Compound; Symmetry; Functional; Remark; Result
Ca3Cu2FeO6; P4/mmm; PET-OMat-S (machine-learned potential); -; "arithmetic mean of the Voigt and Reuss shear moduli 57.54 GPa; E_VRH 147.2 GPa; elastic constant C11 243.3 GPa; elastic constant C12 115.1 GPa; elastic constant C13 40.65 GPa; elastic constant C33 165.1 GPa"
nickel aluminum bismuth antimonide (Ni4Al2BiSb); Pm; PET-OMat-S (machine-learned potential); -; "arithmetic mean of the Voigt and Reuss shear moduli 39.99 GPa; E_VRH 107.5 GPa"
zinc-blende Si0.5Ge0.5; F-43m; DFT-PBE; -; "arithmetic mean of the Voigt and Reuss shear moduli 55.32 GPa; E_VRH 133.1 GPa; energy per atom referenced to the R-3m structure 8.40 meV per atom"
calcium manganese sulfide (CaMnS2); R3m; SevenNet-0 (machine-learned potential); not the ground state; "arithmetic mean of the Voigt and Reuss shear moduli 12.12 GPa; E_VRH 33.28 GPa; elastic constant C11 62.19 GPa; elastic constant C12 35.44 GPa; elastic constant C13 30.94 GPa; elastic constant C33 72.78 GPa"